DFT results

Formula, Symmetry, Case, Method, Remark, Work function [eV]
Fe3Ir8, -, "film, in (100) orientation,, t_film ≈ 8 Å, surface ∥ parent {510}_cubic", DFT (r2SCAN), doubtful, 5.04
tetragonal ScGeO, P4/nmm, "(1 0 0) face, d_slab = 7.4 Å", DFT (PBEsol), -, 3.98
monoclinic Sr2Ag, C2/m, "(0 0 1) face, d_slab = 7.5 Å", hybrid DFT (HSE06), -, 2.57
orthorhombic Au2Ag3Cu2, Cmmm, "(1 1 0) face, d_slab = 12.0 Å", hybrid DFT (HSE06), -, 4.33
orthorhombic Au6Ag2Ge, Cmmm, "(1 1 0) face, d_slab = 13.8 Å", DFT (r2SCAN), -, 4.90
tetragonal MoCr4, I4/m, "(1 0 1) face, d_slab = 10.6 Å", BEEF-vdW, -, 4.28
tetragonal GaSnBi, I4mm, "(1 1 0) face, d_slab = 12.2 Å", MVS, -, 4.04
Cr2Rh5, C2/c, "(001) surface, 13.5 Å film", DFT (r2SCAN), doubtful, 4.32
Sc2Ni6Si, -, "(0001) film, about 11 Å thick (on the ordered crystal's own axes), with Pd for the outermost Ni", DFT (r2SCAN), -, 4.48
cubic CaYAgAl, F-43m, "(1 1 0) face, d_slab = 5.1 Å", DFT (PBEsol), -, 3.24
trigonal Sc3HfC2S2, P3m1, "(11-20) face, d_slab = 8.5 Å", DFT (PBEsol), -, 3.41
tetragonal Sc2SbTe, P4/mmm, "(1 1 0) face, d_slab = 14.5 Å", BEEF-vdW, -, 3.79
tetragonal CdSn4Te5, I4, "(1 1 0) face, d_slab = 20.9 Å", DFT (PBEsol), -, 4.35
tetragonal V3Cr5, P4/mmm, "(1 1 0) face, d_slab = 8.1 Å", hybrid DFT (HSE06), -, 4.84
orthorhombic YZn2Ge2, Cmcm, "(0 0 1) face, d_slab = 7.9 Å", DFT (PBEsol), -, 3.96
trigonal ZrNbCAs, P-3m1, "(11-20) face, d_slab = 6.7 Å", DFT (PBEsol), doubtful: the differences between the cells may be largely numerical noise or rounding, 3.95
hexagonal Sc3CoAl3Sn2, P-62m, "(10-10) face, d_slab = 6.0 Å", hybrid DFT (HSE06), -, 4.05
double perovskite Ca2FeMoO6, -, "(0 1 0) face, d_slab = 11.0 Å", DFT (r2SCAN), -, 4.20
PdCu8, I4/mmm, "(100) surface, 3.8 Å film", hybrid DFT (HSE06), "doubtful: the k-mesh, or the interpolation on it, may be too coarse", 4.29
hexagonal Mn2Te3, P6_3/mcm, "(10-11) face, d_slab = 4.0 Å", DFT (r2SCAN), -, 4.83
Ta5W4Ru, -, "film, in (110) orientation,, approx. thickness 9 Å, Co instead of the outermost Ru", vdW-DF2, -, 4.91
tetragonal Y2Sc4Sn3O2, I4/mmm, "(1 0 1) face, d_slab = 4.3 Å", DFT (r2SCAN), -, 2.90
SrRuSi2, -, "film, in (010) orientation,, thickness: approx. 8 Å, indexing: ordered cell, substitution: Co for outermost Ru", DFT (PBEsol), -, 3.33
cubic MoMnFeAl, F-43m, "(1 1 0) face, d_slab = 4.1 Å", PBEsol+SOC, -, 4.86